Calculated properties

At the r2SCAN ΔSCF on r2SCAN+rVV10 geometries level, a C atom (bonded to 3 H and Al, and to Hf of the surface) of intact adsorbed AlMe2(OiPr) on hydroxylated monoclinic HfO2(-111), with 2.3 terminal OH and 2.3 bridging OH per nm² (coverage 0.76 per nm²) (remark: not checked against measurements) shows a core-level C 1s binding-energy shift (relative to C bonded to 3 H and Al in gaseous AlMe2(OiPr), 1.95 Å from its heavy neighbour) of -1.50 eV, an initial-state part of the C 1s shift (relative to C bonded to 3 H and Al in gaseous AlMe2(OiPr), 1.95 Å from its heavy neighbour) of -0.01 eV and a final-state (screening) part of the C 1s shift (relative to C bonded to 3 H and Al in gaseous AlMe2(OiPr), 1.95 Å from its heavy neighbour) of -1.49 eV.